[ωB97M-V//ωB97X-D3(BJ)] gaseous AlCl2(OMe), name: dichloro(methoxo)aluminium: Al 3s share of the extra electron's orbital in the relaxed anion = 36 %, Al 3p share of the extra electron's orbital in the relaxed anion = 35 %, Cl 3p share of the extra electron's orbital in the relaxed anion = 17 %, share of the extra electron's orbital in the relaxed anion that lies outside the free atoms' occupied shells = 8 %, root-mean-square radius of the extra electron's orbital in the relaxed anion = 2.0 Å
[ωB97M-V//ωB97X-D3(BJ)] gaseous AlOBr, name: bromooxoaluminium: Al 3s share of the extra electron's orbital in the relaxed anion = 42 %, O 2p share of the extra electron's orbital in the relaxed anion = 19 %, Al 3p share of the extra electron's orbital in the relaxed anion = 16 %, Br 4p share of the extra electron's orbital in the relaxed anion = 13 %, share of the extra electron's orbital in the relaxed anion that lies outside the free atoms' occupied shells = 9 %, root-mean-square radius of the extra electron's orbital in the relaxed anion = 2.1 Å